Calculated properties

Q: What does DFT-r2SCAN give for MgAl [P4/mmm]?
A: The CIELAB lightness L* is 94, the a* value is -1, the colour coordinate b* is -1 and the C*ab is 1.

Q: What does DFT-r2SCAN give for V₄InGeC₂ [P6̄m2]?
A: The NN V–C separation is 2.02 Å, the NN V–Ge separation is 2.60 Å and the NN V–In separation is 2.90 Å.

Q: What does r²SCAN+rVV10 shifted to the HSE06 gap give for BaLaCuSe₃ [Cmcm]?
A: The index of refraction for a-polarized light (589 nm) is 2.78, the n (E ∥ b, λ = 589 nm) is 2.69 and the n (E ∥ c, λ = 589 nm) is 2.77.

Task: estimate the DFT-r2SCAN result for PrFe4P12 [Im-3].
Answer: interband contribution to ε2 at 3 eV 17 and interband contribution to ε2 at 5 eV 19

Q: What does DFT-r2SCAN give for BaCuAl₂ [Cmcm]?
A: The interband contribution to ε2 at 3 eV is 14 and the interband contribution to ε2 at 5 eV is 5.5.

Q: What does DFT-r2SCAN give for Mg14AgGa [Amm2]?
A: The NN Mg–Ag separation is 2.97 Å, the NN Mg–Ga separation is 2.97 Å and the Mg–Mg nearest-neighbor distance is 3.06 Å.

Task: estimate the r²SCAN+rVV10 result for BaPu₂Cl₈ [P1̄].
Answer: effective hole mass along a direction 4° from the a axis 28 m_e and hole band mass in a direction inclined at 9° to [001] 42 m_e

Task: estimate the DFT-r2SCAN result for Ca₂Au₁₅Bi₂ [R3̄m].
Answer: Fermi-level density of states 0.32 per eV per atom